LDA gives Fr2CsH3 (I4/mmm) a hole effective mass (harmonic mean over directions) of 0.546 m₀. PET-OMat-S (machine-learned potential) predicts that FeSi2 (P4/mmm) (-2.4% biaxial strain in the (001) plane, other dimensions held) (remark: without LO-TO splitting) has a highest optical phonon frequency at Γ of 559 cm-1.